{"formula": "Cs2KAlCl6", "sg": "Fm-3m", "xc": "r2SCAN+rVV10", "energy offset between the first and second valence bands [eV]": 0.00}
{"formula": "C16H15NO3S", "sg": "P-1", "xc": "r2SCAN+rVV10", "number of electrons in occupied 2p states per C atom": 2.8, "band center ε_2p − E_VBM of occupied C states [eV]": -5.00, "number of electrons in occupied 1s states per H atom": 0.7, "band center ε_1s − E_VBM of occupied H states [eV]": -5.83, "number of electrons in occupied 2p states per O atom": 4.8, "band center ε_2p − E_VBM of occupied O states [eV]": -4.30}
{"formula": "Nb3In", "sg": "Pm-3n", "xc": "DFT (r2SCAN)", "mean net atomic charge of Nb from Bader analysis [e]": 0.26, "mean net atomic charge of In from Bader analysis [e]": -0.79}
{"formula": "AgZn5Al6", "sg": "Cmmm", "xc": "DFT (r2SCAN)", "mean Bader basin volume V_Bader of Ag [Å³]": 20.8, "mean Bader basin volume V_Bader of Zn [Å³]": 16.5, "mean Bader basin volume V_Bader of Al [Å³]": 13.9}
{"formula": "Ba2UO3N", "sg": "Immm", "xc": "r2SCAN shifted to the HSE06 gap", "zero-frequency electronic refractive index": 2.09, "high-frequency dielectric constant": 4.36, "589 nm refractive index": 2.14, "zero-frequency electronic birefringence Δn(0)": 0.196, "optical birefringence at 589 nm": 0.221, "Abbe number (ν_d)": 29}
{"formula": "La6RuTe5", "sg": "C2/m", "xc": "r2SCAN+rVV10", "nearest-neighbour La–Ru distance [angstrom]": 2.88, "nearest-neighbour La–Te distance [angstrom]": 3.23}
{"formula": "CsRbK2Sb2O5", "sg": "Cm", "xc": "r2SCAN shifted to the HSE06 gap", "zero-frequency electronic refractive index": 1.78, "high-frequency dielectric constant": 3.17, "589 nm refractive index": 1.83, "zero-frequency electronic birefringence Δn(0)": 0.071, "optical birefringence at 589 nm": 0.083, "Abbe number (ν_d)": 20}
{"formula": "K2SrI2Cl2", "sg": "I4/mmm", "xc": "r2SCAN+rVV10", "nearest-neighbour Sr–Cl distance [angstrom]": 2.76, "nearest-neighbour Sr–I distance [angstrom]": 3.21, "nearest-neighbour K–I distance [angstrom]": 3.46}